Q: What does LDA on r²SCAN+rVV10 geometries give for a Wulff-shaped particle of α (corundum, R-3c) Ga2O3 (with water at a chemical potential of -1.0 eV from a free molecule's energy at 0 K, from bulk and surface energies alone) (remark: the same calculation in r2SCAN+rVV10 missed its lab check; probably wrong, as the bulk phases come out in the wrong order)?
A: The equivalent sphere diameter above which it is more stable than the β (C2/m) phase (at that phase's density) is 8.2 nm.